First-principles data

DFT (r2SCAN) predicts that La6NiIr2 [P21/c] has a nearest-neighbour bond length d(La–Ni) of 2.69 angstrom and a nearest-neighbour bond length d(La–Ir) of 2.84 angstrom.
DFT (r2SCAN) predicts that orthorhombic ZrTi₃Zn [Cmcm, No. 63] has a nearest-neighbour bond length d(Ti–Zn) of 2.59 angstrom, a NN Ti–Ti separation of 2.65 angstrom and a nearest-neighbour bond length d(Zr–Zn) of 2.68 angstrom.
DFT (r2SCAN) gives monoclinic LaMg₃Ni [P2₁/m, No. 11] a nearest-neighbour bond length d(Mg–Ni) of 2.70 angstrom and a nearest-neighbour bond length d(La–Ni) of 2.76 angstrom.
DFT (r2SCAN) predicts that tetragonal CaPd₂O₄ [I4₁/a, No. 88] has a nearest-neighbour bond length d(Pd–O) of 1.96 angstrom and a nearest-neighbour bond length d(Ca–O) of 2.38 angstrom.
DFT (r2SCAN) predicts that orthorhombic V₃MoCr₄ [Pmmm, No. 47] has a nearest-neighbour bond length d(V–Cr) of 2.52 angstrom and a nearest-neighbour bond length d(Mo–Cr) of 2.57 angstrom.
DFT (r2SCAN) predicts that HfTaNbIr [F-43m] has a nearest-neighbour bond length d(Hf–Ir) of 2.82 angstrom, a nearest-neighbour bond length d(Hf–Nb) of 2.82 angstrom and a nearest-neighbour bond length d(Ta–Nb) of 2.82 angstrom.
r²SCAN+U gives rhombohedral Li₂ScPuO₆ [R3, No. 146] a nearest-neighbour bond length d(Li–O) of 1.99 angstrom, a nearest-neighbour bond length d(Pu–O) of 2.00 angstrom and a nearest-neighbour bond length d(Sc–O) of 2.08 angstrom.
DFT (r2SCAN) predicts that tetragonal Y₂IrZnC [P4/mmm, No. 123] has a nearest-neighbour bond length d(Ir–C) of 1.92 angstrom, a nearest-neighbour bond length d(Y–C) of 2.49 angstrom and a nearest-neighbour bond length d(Y–Zn) of 3.15 angstrom.
DFT (r2SCAN) predicts that rhombohedral HgIrF₆ [R3̄, No. 148] has a nearest-neighbour bond length d(Ir–F) of 1.94 angstrom and a nearest-neighbour bond length d(Hg–F) of 2.32 angstrom.
DFT (r2SCAN) gives orthorhombic Y₅Zr₃ [Cmmm, No. 65] a nearest-neighbour bond length d(Y–Zr) of 3.27 angstrom, a NN Zr–Zr separation of 3.27 angstrom and a NN Y–Y separation of 3.40 angstrom.
r²SCAN+rVV10 gives triclinic BOS [P1, No. 1] a nearest-neighbour bond length d(B–O) of 1.37 angstrom and a nearest-neighbour bond length d(B–S) of 1.83 angstrom.
DFT (r2SCAN) gives tetragonal Ca₂MgNi₄Sb₃ [P4̄m2, No. 115] a nearest-neighbour bond length d(Ni–Sb) of 2.46 angstrom, a nearest-neighbour bond length d(Mg–Ni) of 2.55 angstrom and a nearest-neighbour bond length d(Ca–Sb) of 3.24 angstrom.